Computed values

Task: estimate the DFT (r2SCAN) result for ScHf3Be4Ge4 (P-3m1, #164).
Answer: resistivity at 300 K 18.2 μΩ cm

Q: What does DFT (PBEsol) give for KHg (P-1, #2)?
A: The resistivity at 300 K is 45.2 μΩ cm.

Task: estimate the DFT (r2SCAN) result for MgZn2-type KAu2.
Answer: resistivity at 300 K 20.6 μΩ cm

Task: estimate the DFT (r2SCAN) result for Th2NiC2 (I4/mmm, #139).
Answer: resistivity at 300 K 28.2 μΩ cm

Q: What does DFT (r2SCAN) give for Pr2NiAs2 (P6_3/mmc, #194)?
A: The resistivity at 300 K is 57.1 μΩ cm.

Task: estimate the DFT (r2SCAN) result for magnesium silver antimonide (F-43m, #216).
Answer: resistivity at 300 K 33.1 μΩ cm

Q: What does DFT (PBEsol) give for Ni9In7Ga2 (P6/mmm)?
A: The resistivity at 300 K is 7.8 μΩ cm.

Q: What does DFT (r2SCAN) give for Sc3TaN4 (Pm-3m, #221)?
A: The resistivity at 300 K is 17.5 μΩ cm.

Q: What does DFT (r2SCAN) give for MgZr3N4 (Pm-3m, #221)?
A: The resistivity at 300 K is 16.8 μΩ cm.

Task: estimate the DFT (r2SCAN) result for ScHfN2 (P6_3/mmc, #194).
Answer: resistivity at 300 K 22.0 μΩ cm

Task: estimate the DFT (r2SCAN) result for Ti4GeN3 (P6_3/mmc, #194).
Answer: resistivity at 300 K 32.2 μΩ cm

Q: What does DFT (r2SCAN) give for TiBeB (Imma)?
A: The resistivity at 300 K is 19.9 μΩ cm.

Task: estimate the DFT (r2SCAN) result for Pt4ZnSi3 (Pmn2_1, #31).
Answer: resistivity at 300 K 46.5 μΩ cm

Task: estimate the DFT (PBEsol) result for ZrTiN2 (R-3m).
Answer: resistivity at 300 K 15.5 μΩ cm

Task: estimate the DFT (r2SCAN) result for Mg10N (R-3m, #166).
Answer: resistivity at 300 K 9.6 μΩ cm

Task: estimate the DFT (r2SCAN) result for TaNi2TeSe (Pnma, #62).
Answer: resistivity at 300 K 73.2 μΩ cm

Task: estimate the DFT (r2SCAN) result for Tb2MgNi6Al8Si (Cmmm, #65).
Answer: resistivity at 300 K 12.8 μΩ cm

Task: estimate the DFT (r2SCAN) result for Mg6Pd3Sn (P4/mmm, #123).
Answer: resistivity at 300 K 9.7 μΩ cm

Q: What does DFT (r2SCAN) give for DyGa2Sn14 (F-43m, #216)?
A: The resistivity at 300 K is 87.4 μΩ cm.

Q: What does DFT (r2SCAN) give for Mg2HfB6 (P6/mmm, #191)?
A: The resistivity at 300 K is 10.5 μΩ cm.

Task: estimate the DFT (r2SCAN) result for Hf2HgC (R-3m).
Answer: resistivity at 300 K 23.7 μΩ cm

Task: estimate the DFT (r2SCAN) result for Ti4ReOs3 (Im-3m).
Answer: resistivity at 300 K 6.7 μΩ cm

Q: What does DFT (r2SCAN) give for ScCuAl4 (P4/mmm, #123)?
A: The resistivity at 300 K is 12.0 μΩ cm.

Task: estimate the DFT (PBEsol) result for Li3Pd4Be16Al (P-43m, #215).
Answer: resistivity at 300 K 13.6 μΩ cm